DFT results

Q: What does BEEF-vdW give for gold on the zinc site (AuZn) in Zr₅ZnSn₃ (space group P6₃/mcm) (site fraction 1/4)?
A: The average DOS within approximately ±0.4 eV of the Fermi level is 0.751 states/eV per atom.

Task: estimate the LDA+SOC result for aluminum on the germanium site (AlGe) in Mg₄Ir₂GeSi (space group P-6m2) (site fraction 1/4).
Answer: average DOS within approximately ±0.4 eV of the Fermi level 0.320 states/eV per atom

Task: estimate the PET-OMat-S (machine-learned potential) result for Sb substituting for Fe in FeCo2Ga (space group Fm-3m) (1 in 8).
Answer: substitution energy 1.24 eV

Q: What does BEEF-vdW give for Sc₂Ni₄Pt₄ZnAu (space group Pmm2)?
A: The average DOS within approximately ±0.4 eV of the Fermi level is 0.719 states/eV per atom.